Task: estimate the DFT-r2SCAN result for Mn₃Si(001) surface (#59) (outermost layer 2 Mn, subsurface Si).
Answer: local magnetic moment of the topmost Mn atoms 3.72 Bohr magnetons

Task: estimate the DFT-r2SCAN result for the (011) surface of Y3Pd3InAl2 (Amm2) (ending in half a plane of In over YAl and, on the other side, ending in half a plane of In over Pd).
Answer: average surface energy 1.33 J/m^2 and average isotropic surface stress (positive = tensile) 0.9 N/m